RPBE//rev-vdW-DF2 predicts that the reaction SiH(CH3)2* → Si(CH3)2* + H* on Ru(0001) (remark: not checked against measurements) has a ΔE$_{rxn}$ (species adsorbed separately) of -0.03 eV.
r²SCAN+rVV10 predicts that the reaction O-[C3H9Si]* + MoO2Cl2 → O-MoOCl2(O[C3H9Si])* at a full inhibitor layer of (dimethylamino)trimethylsilane (bound by SiMe3(NMe2) + H* → SiC3H9* + C2H7N; 2.7 per nm²), less one molecule per cell, on amorphous MoO3 with 4.1 OH per nm² (a model of molybdenum's native oxide) (1.46 nm² cell) (remark: not checked against measurements; one patch of a glass that a learned potential made) has a ΔE$_r$ for forming the adsorbed products from the non-interacting reactants of -0.11 eV.
rev-vdW-DF2 gives AlBr$_2$Cl* ⟶ AlBr$_2$* + Cl* at the Al-terminated (110) facet of γ-phase TiAl (remark: this method puts whole depositions too far uphill) a ΔE$_{rxn}$ (species adsorbed separately) of 0.11 eV.
RPBE//rev-vdW-DF2 gives the reaction W(CH3)F5* + H* → WF5* + CH4* on W(110) (remark: this method puts whole depositions too far uphill) a ΔE$_{rxn}$ (species adsorbed separately) of -1.21 eV.
r²SCAN+rVV10 predicts that the reaction [CHO2]* + Mo(CO)6 → [CHO2]Mo(CO)5* + CO at a full inhibitor layer of HCOOH (bound by HCOOH + OH* → CHO2* + H2O; 4.5 per nm²), less one molecule per cell, on OH-terminated amorphous Al$_2$O$_3$ (7.2 OH nm⁻²) (surface cell area 1.11 nm²) (remark: not checked against measurements; one patch of a glass that a learned potential made; the slab has a lower form) has a ΔE$_r$ for forming the adsorbed products from the non-interacting reactants of 0.12 eV and an overall reaction energy, separated reactants to separated products of 0.14 eV.
optB88-vdW//rev-vdW-DF2 predicts that the reaction of adsorbed H$_2$O with adsorbed O to give 2 adsorbed OH on Rh(211) (remark: not checked against measurements) has a ΔE$_{rxn}$ (species adsorbed separately) of -0.62 eV.
r²SCAN on r²SCAN+rVV10 geometries predicts that the reaction B-N + NH3 → B-NH2 + H-N of one molecule with one B-N bond in a-SiBCN (8 at.% H, Si$_{28}$B$_{24}$N$_{54}$C$_8$H$_{10}$ supercell) (one typical scissile bond of 1.58 Å, first coordination shell of the attacked B: 3 N, of the leaving N: 3 B, 1 Si at 103°, 106° and 136° from the bond) (remark: the same calculation in r2SCAN+rVV10 missed its lab check on reaction energies; the glass is a bond-switching model; other bonds change too; this glass's gap and easiest reactions may be those of defects) has an energy change on reaction, starting from the free gas and the gas-free glass (negative when favoured) of 0.72 eV.
rev-vdW-DF2//r²SCAN+rVV10 gives the etch step (*Si)SiF3 → *SiF + SiF2(g) (SiF2 leaving; once the site has reacted with 2 F2; Ge in place of one of the site's Si neighbours) on Si(100)-(2×1), with one F on each dimer atom (1.18 nm² cell) (remark: r2SCAN+rVV10 missed its lab check on desorption) an overall reaction energy to the desorbed products of 2.15 eV and a desorption energy of the volatile product of 0.26 eV.
optB88-vdW//rev-vdW-DF2 predicts that the reaction SiH2Br* → SiHBr* + H* on Si-terminated ZrSi2(021) (axes c < a < b) (remark: not checked against measurements) has a ΔE$_{rxn}$ (species adsorbed separately) of -0.25 eV.
r²SCAN+rVV10 predicts that the ligand transfer F* + BBr3 → Br* + BFBr2, which hands Br to a top Ga atom (originally bonded to 3 F and 2 O) on fluorinated β-Ga$_2$O$_3$(010) with 11.6 F/nm² (1.37 nm² supercell) (remark: not checked against measurements; the ligand ends on another atom; the surface is metastable, as it has a lower form) has an overall reaction energy, separated reactants to separated products of -1.16 eV.
RPBE//rev-vdW-DF2 gives Al(C$_2$H$_5$)$_2$(CH$_3$)(ads) → Al(C$_2$H$_5$)$_2$(ads) + CH$_3$(ads) on Al$_3$Ta(110) with Al termination (remark: this method puts whole depositions too far uphill) a ΔE$_{rxn}$ (species adsorbed separately) of -0.09 eV.
optB88-vdW//r²SCAN+rVV10 predicts that the reaction O-H* + Hf(MeCp)2Me(OMe) → O-Hf(MeCp)2(OMe)* + CH4 (Hf(MeCp)2Me(OMe) = methoxo(methyl)bis(methylcyclopentadienyl)hafnium) at a full inhibitor layer of butanethiol (bound by BuSH + OH* → C4H9S* + H2O; 3.3 per nm²) on OH-terminated amorphous HfO$_2$ (6.7 OH nm⁻²) (surface cell area 1.19 nm²) (remark: not checked against measurements; a surface atom is drawn up, over an unknown barrier; one patch of a glass that a learned potential made) has a ΔE$_r$ for forming the adsorbed products from the non-interacting reactants of -0.92 eV.